Q: What does DFT-r2SCAN give for an In atom (bonded to 5 O and 1 H; to 6 O without the defect; 1.87 Å from the defect) at an O vacancy holding one H (charge -1; as H on metal; the missing O was bonded to 1 In, 1 Ga and 2 Zn; nearest metals Zn at 1.6 Å, Zn at 1.9 Å, Ga at 2.2 Å, In at 2.6 Å and Ga at 3.0 Å) in amorphous InGaZnO4 (cooled at 3 K/ps) (remark: not checked against measurements; a learned potential made the glass; metals trap two of the electrons, and in HSE06 such forms are almost never as stable as charge +1; without the cell's charged background, about 0.2 eV higher per unit of positive charge; with the core hole its sign may differ)?
A: The initial-state indium 1s core-electron binding energy minus its mean value in the film without defects is 0.05 eV and the initial-state chemical shift of the In 1s XPS binding energy from the same atom's defect-free value is 0.08 eV.

Task: estimate the DFT-r2SCAN result for an In atom (bonded to 4 O and 1 H; to 5 O without the defect; 2.08 Å from the defect) at an O vacancy holding one H (charge +1; as H on metal; the missing O was bonded to 3 In; nearest metals In at 2.1 Å, In at 2.2 Å, In at 2.4 Å, In at 3.1 Å and In at 3.2 Å) in amorphous phase of In-Ga-Zn-O with 4:2:3 cation stoichiometry (remark: not checked against measurements; a learned potential made the glass; without the cell's charged background, about 0.2 eV higher per unit of positive charge; with the core hole its sign may differ).
Answer: initial-state indium 1s core-electron binding energy minus its mean value in the film without defects 0.04 eV and initial-state chemical shift of the In 1s XPS binding energy from the same atom's defect-free value 0.53 eV

Task: estimate the DFT-r2SCAN result for an In atom (bonded to 6 O; to 5 O without the defect; 3.56 Å from the defect) at an O vacancy holding two H (charge 0; as two H on metals; the missing O was bonded to 1 In and 3 Zn; nearest metals Zn at 2.0 Å, Zn at 2.1 Å, In at 2.4 Å, Zn at 2.6 Å and Zn at 2.6 Å) in amorphous In-Zn-O with In:Zn = 1:5 (remark: not checked against measurements; a learned potential made the glass; with the core hole its sign may differ).
Answer: initial-state indium 1s core-electron binding energy minus its mean value in the film without defects 0.49 eV and initial-state chemical shift of the In 1s XPS binding energy from the same atom's defect-free value -0.09 eV

Q: What does DFT-r2SCAN give for an In atom (bonded to 6 O; 2.57 Å from the defect) at interstitial H (charge +1; as a hydroxyl; nearest metals Zn at 2.3 Å, In at 2.6 Å, In at 2.6 Å, Zn at 2.6 Å and In at 2.9 Å) in amorphous In-Zn-O with In:Zn = 2:1 (remark: not checked against measurements; a learned potential made the glass; without the cell's charged background, about 0.2 eV higher per unit of positive charge; with the core hole its sign may differ)?
A: The initial-state indium 1s core-electron binding energy minus its mean value in the film without defects is 0.38 eV and the initial-state chemical shift of the In 1s XPS binding energy from the same atom's defect-free value is 0.19 eV.

Q: What does DFT-r2SCAN give for an In atom (bonded to 5 O; 2.73 Å from the defect) at interstitial H (charge +1; as a hydroxyl; nearest metals Ga at 2.5 Å, Zn at 2.6 Å, Zn at 2.6 Å, Ga at 2.7 Å and In at 2.7 Å) in amorphous In-Ga-Zn oxide (In:Ga:Zn = 1:1:2) (remark: not checked against measurements; a learned potential made the glass; without the cell's charged background, about 0.2 eV higher per unit of positive charge; with the core hole its sign may differ)?
A: The initial-state indium 1s core-electron binding energy minus its mean value in the film without defects is 0.02 eV and the initial-state chemical shift of the In 1s XPS binding energy from the same atom's defect-free value is 0.31 eV.

Q: What does DFT-r2SCAN give for an In atom (bonded to 5 O; 2.90 Å from the defect) at interstitial H (charge -1; as a hydroxyl; nearest metals In at 2.5 Å, In at 2.7 Å, Ga at 2.8 Å, In at 2.8 Å and In at 2.9 Å) in amorphous In-Ga-Zn oxide (In:Ga:Zn = 2:2:1) (remark: not checked against measurements; a learned potential made the glass; metals trap two of the electrons, and in HSE06 such forms are almost never as stable as charge +1; without the cell's charged background, about 0.2 eV higher per unit of positive charge; with the core hole its sign may differ)?
A: The initial-state indium 1s core-electron binding energy minus its mean value in the film without defects is -0.13 eV and the initial-state chemical shift of the In 1s XPS binding energy from the same atom's defect-free value is -0.07 eV.

Task: estimate the DFT-r2SCAN result for an In atom (bonded to 7 O; to 6 O without the defect; 2.71 Å from the defect) at interstitial H (charge -1; as a hydroxyl; nearest metals Ga at 2.4 Å, In at 2.7 Å, In at 2.7 Å, In at 2.8 Å and In at 2.8 Å) in amorphous phase of In-Ga-Zn-O with 2:1:1 cation stoichiometry (remark: not checked against measurements; a learned potential made the glass; metals trap two of the electrons, and in HSE06 such forms are almost never as stable as charge +1; without the cell's charged background, about 0.2 eV higher per unit of positive charge; with the core hole its sign may differ).
Answer: initial-state indium 1s core-electron binding energy minus its mean value in the film without defects -0.05 eV and initial-state chemical shift of the In 1s XPS binding energy from the same atom's defect-free value -0.15 eV

Task: estimate the DFT-r2SCAN result for an In atom (bonded to 5 O; 3.61 Å from the defect) at an O vacancy holding one H (charge +1; as H on metal; the missing O was bonded to 2 In, 1 Ga and 1 Zn; nearest metals In at 2.1 Å, Zn at 2.2 Å, In at 2.2 Å, Ga at 2.4 Å and In at 3.6 Å) in amorphous In-Ga-Zn oxide (In:Ga:Zn = 10:1:1) (remark: not checked against measurements; a learned potential made the glass; without the cell's charged background, about 0.2 eV higher per unit of positive charge; with the core hole its sign may differ).
Answer: initial-state indium 1s core-electron binding energy minus its mean value in the film without defects -0.02 eV and initial-state chemical shift of the In 1s XPS binding energy from the same atom's defect-free value 0.02 eV

Q: What does DFT-r2SCAN give for an In atom (bonded to 5 O; 3.86 Å from the defect) at an O vacancy holding one H (charge -1; as H on metal; the missing O was bonded to 3 In; nearest metals In at 2.1 Å, In at 2.4 Å, In at 2.5 Å, In at 3.2 Å and In at 3.6 Å) in amorphous In2O3 (remark: not checked against measurements; a learned potential made the glass; it may ionize in a larger cell; metals trap two of the electrons, and in HSE06 such forms are almost never as stable as charge +1; includes a lasting rearrangement of the glass; without the cell's charged background, about 0.2 eV higher per unit of positive charge; with the core hole its sign may differ)?
A: The initial-state indium 1s core-electron binding energy minus its mean value in the film without defects is 0.22 eV and the initial-state chemical shift of the In 1s XPS binding energy from the same atom's defect-free value is -0.03 eV.

Q: What does DFT-r2SCAN give for an In atom (bonded to 6 O; 3.26 Å from the defect) at interstitial H (charge -1; as a hydroxyl; nearest metals In at 2.5 Å, Ga at 2.5 Å, In at 2.6 Å, In at 2.6 Å and In at 2.9 Å) in amorphous In-Ga-O with In:Ga = 2:1 (remark: not checked against measurements; a learned potential made the glass; it may ionize in a larger cell; metals trap two of the electrons, and in HSE06 such forms are almost never as stable as charge +1; includes a lasting rearrangement of the glass; without the cell's charged background, about 0.2 eV higher per unit of positive charge; with the core hole its sign may differ)?
A: The initial-state indium 1s core-electron binding energy minus its mean value in the film without defects is 0.00 eV and the initial-state chemical shift of the In 1s XPS binding energy from the same atom's defect-free value is 0.04 eV.

Q: What does DFT-r2SCAN give for an In atom (bonded to 6 O; 3.77 Å from the defect) at an O vacancy (charge +2; the missing O was bonded to 2 In and 2 Zn; nearest metals In at 2.2 Å, In at 2.3 Å, Zn at 2.4 Å, Zn at 2.8 Å and Zn at 3.0 Å) in amorphous In-Ga-Zn oxide (In:Ga:Zn = 3:1:1) (remark: not checked against measurements; a learned potential made the glass; without the cell's charged background, about 0.2 eV higher per unit of positive charge; with the core hole its sign may differ)?
A: The initial-state indium 1s core-electron binding energy minus its mean value in the film without defects is 0.15 eV and the initial-state chemical shift of the In 1s XPS binding energy from the same atom's defect-free value is -0.07 eV.

Q: What does DFT-r2SCAN give for an In atom (bonded to 5 O; 3.85 Å from the defect) at interstitial H (charge -1; as H on metal; nearest metals In at 1.8 Å, In at 2.1 Å, Zn at 2.6 Å, Ga at 3.1 Å and In at 3.2 Å) in amorphous phase of In-Ga-Zn-O with 3:1:2 cation stoichiometry (remark: not checked against measurements; a learned potential made the glass; usually not the lowest form at this charge; without the cell's charged background, about 0.2 eV higher per unit of positive charge; with the core hole its sign may differ)?
A: The initial-state indium 1s core-electron binding energy minus its mean value in the film without defects is 0.05 eV and the initial-state chemical shift of the In 1s XPS binding energy from the same atom's defect-free value is -0.15 eV.

Task: estimate the DFT-r2SCAN result for an In atom (bonded to 6 O; 3.99 Å from the defect) at interstitial H (charge -1; as H on metal; nearest metals Ga at 1.6 Å, Ga at 2.5 Å, Ga at 2.5 Å, In at 2.9 Å and Ga at 3.2 Å) in amorphous In-Ga oxide (In:Ga = 1:1) (remark: not checked against measurements; a learned potential made the glass; usually not the lowest form at this charge; without the cell's charged background, about 0.2 eV higher per unit of positive charge; with the core hole its sign may differ).
Answer: initial-state indium 1s core-electron binding energy minus its mean value in the film without defects -0.14 eV and initial-state chemical shift of the In 1s XPS binding energy from the same atom's defect-free value -0.01 eV

Task: estimate the DFT-r2SCAN result for an In atom (bonded to 5 O; to 6 O without the defect; 2.50 Å from the defect) at an O vacancy (charge 0; the missing O was bonded to 3 In and 1 Ga; nearest metals Ga at 1.8 Å, In at 2.0 Å, In at 2.4 Å, In at 2.5 Å and Ga at 3.5 Å) in amorphous In-Ga-Zn oxide (In:Ga:Zn = 2:1:2) (remark: not checked against measurements; a learned potential made the glass; with the core hole its sign may differ).
Answer: initial-state indium 1s core-electron binding energy minus its mean value in the film without defects 0.09 eV and initial-state chemical shift of the In 1s XPS binding energy from the same atom's defect-free value 0.16 eV

Q: What does DFT-r2SCAN give for an In atom (bonded to 6 O; 2.73 Å from the defect) at interstitial H (charge +1; as a hydroxyl; nearest metals In at 2.6 Å, Zn at 2.6 Å, In at 2.7 Å, In at 2.9 Å and In at 3.0 Å) in amorphous In-Zn-O with In:Zn = 1:1 (remark: not checked against measurements; a learned potential made the glass; includes a lasting rearrangement of the glass; without the cell's charged background, about 0.2 eV higher per unit of positive charge; with the core hole its sign may differ)?
A: The initial-state indium 1s core-electron binding energy minus its mean value in the film without defects is 0.15 eV and the initial-state chemical shift of the In 1s XPS binding energy from the same atom's defect-free value is 0.19 eV.

Q: What does DFT-r2SCAN give for an In atom (bonded to 5 O; to 6 O without the defect; 2.55 Å from the defect) at an O vacancy holding one H (charge +1; as H on metal; the missing O was bonded to 1 In, 1 Ga and 2 Zn; nearest metals Ga at 1.8 Å, Zn at 2.0 Å, Zn at 2.4 Å, In at 2.6 Å and Zn at 3.5 Å) in amorphous In-Ga-Zn oxide (In:Ga:Zn = 2:1:3) (remark: not checked against measurements; a learned potential made the glass; without the cell's charged background, about 0.2 eV higher per unit of positive charge; with the core hole its sign may differ)?
A: The initial-state indium 1s core-electron binding energy minus its mean value in the film without defects is 0.52 eV and the initial-state chemical shift of the In 1s XPS binding energy from the same atom's defect-free value is 0.25 eV.

Task: estimate the DFT-r2SCAN result for an In atom (bonded to 5 O; 3.12 Å from the defect) at an O vacancy holding two H (charge 0; as two H on metals; the missing O was bonded to 1 In, 1 Ga and 1 Zn; nearest metals Ga at 2.2 Å, Zn at 2.2 Å, In at 2.3 Å, Zn at 3.3 Å and Zn at 3.5 Å) in amorphous phase of In-Ga-Zn-O with 1:3:6 cation stoichiometry (remark: not checked against measurements; a learned potential made the glass; with the core hole its sign may differ).
Answer: initial-state indium 1s core-electron binding energy minus its mean value in the film without defects -0.19 eV and initial-state chemical shift of the In 1s XPS binding energy from the same atom's defect-free value 0.03 eV

Q: What does DFT-r2SCAN give for an In atom (bonded to 5 O; 3.74 Å from the defect) at interstitial H (charge -1; as H on metal; nearest metals Zn at 1.6 Å, In at 1.8 Å, In at 3.0 Å, Ga at 3.2 Å and In at 3.2 Å) in amorphous phase of In-Ga-Zn-O with 4:1:1 cation stoichiometry (remark: not checked against measurements; a learned potential made the glass; usually not the lowest form at this charge; without the cell's charged background, about 0.2 eV higher per unit of positive charge; with the core hole its sign may differ)?
A: The initial-state indium 1s core-electron binding energy minus its mean value in the film without defects is 0.11 eV and the initial-state chemical shift of the In 1s XPS binding energy from the same atom's defect-free value is -0.09 eV.

Task: estimate the DFT-r2SCAN result for an In atom (bonded to 4 O; to 5 O without the defect; 3.12 Å from the defect) at an O vacancy holding two H (charge +2; as one H on metal and a hydroxyl; the missing O was bonded to 2 Ga and 1 Zn; nearest metals Ga at 1.9 Å, Ga at 2.0 Å, Zn at 2.9 Å, Ga at 3.3 Å and Ga at 3.3 Å) in amorphous phase of In-Ga-Zn-O with 1:3:2 cation stoichiometry (remark: not checked against measurements; a learned potential made the glass; without the cell's charged background, about 0.2 eV higher per unit of positive charge; with the core hole its sign may differ).
Answer: initial-state indium 1s core-electron binding energy minus its mean value in the film without defects 0.21 eV and initial-state chemical shift of the In 1s XPS binding energy from the same atom's defect-free value 0.69 eV

Q: What does DFT-r2SCAN give for an In atom (bonded to 5 O; to 6 O without the defect; 2.82 Å from the defect) at an O vacancy (charge +2; the missing O was bonded to 2 In and 2 Zn; nearest metals Zn at 2.3 Å, In at 2.6 Å, Zn at 2.8 Å, In at 2.8 Å and Ga at 3.1 Å) in amorphous phase of In-Ga-Zn-O with 5:1:3 cation stoichiometry (remark: not checked against measurements; a learned potential made the glass; includes a lasting rearrangement of the glass; without the cell's charged background, about 0.2 eV higher per unit of positive charge; with the core hole its sign may differ)?
A: The initial-state indium 1s core-electron binding energy minus its mean value in the film without defects is 0.36 eV and the initial-state chemical shift of the In 1s XPS binding energy from the same atom's defect-free value is 0.31 eV.

Task: estimate the DFT-r2SCAN result for an In atom (bonded to 5 O; 3.83 Å from the defect) at an O vacancy holding one H (charge +1; as H on metal; the missing O was bonded to 1 In and 2 Ga; nearest metals Ga at 1.8 Å, In at 1.9 Å, Ga at 2.2 Å, Ga at 3.6 Å and Ga at 3.7 Å) in amorphous phase of In-Ga-Zn-O with 1:2:1 cation stoichiometry (remark: not checked against measurements; a learned potential made the glass; includes a lasting rearrangement of the glass; without the cell's charged background, about 0.2 eV higher per unit of positive charge; with the core hole its sign may differ).
Answer: initial-state indium 1s core-electron binding energy minus its mean value in the film without defects 0.01 eV and initial-state chemical shift of the In 1s XPS binding energy from the same atom's defect-free value -0.02 eV

Task: estimate the DFT-r2SCAN result for an In atom (bonded to 5 O; 3.67 Å from the defect) at an O vacancy (charge 0; the missing O was bonded to 1 In and 3 Zn; nearest metals In at 1.7 Å, Zn at 1.8 Å, Zn at 1.9 Å, Zn at 2.3 Å and Zn at 3.4 Å) in amorphous In-Zn-O with In:Zn = 1:3 (remark: not checked against measurements; a learned potential made the glass; with the core hole its sign may differ).
Answer: initial-state indium 1s core-electron binding energy minus its mean value in the film without defects 0.06 eV and initial-state chemical shift of the In 1s XPS binding energy from the same atom's defect-free value -0.06 eV

Task: estimate the DFT-r2SCAN result for an In atom (bonded to 6 O; 2.69 Å from the defect) at an O vacancy holding one H (charge +1; as H on metal; the missing O was bonded to 4 In; nearest metals In at 2.2 Å, In at 2.3 Å, In at 2.5 Å, In at 2.7 Å and Zn at 2.9 Å) in amorphous In-Zn-O with In:Zn = 5:1 (remark: not checked against measurements; a learned potential made the glass; without the cell's charged background, about 0.2 eV higher per unit of positive charge; with the core hole its sign may differ).
Answer: initial-state indium 1s core-electron binding energy minus its mean value in the film without defects 0.38 eV and initial-state chemical shift of the In 1s XPS binding energy from the same atom's defect-free value -0.20 eV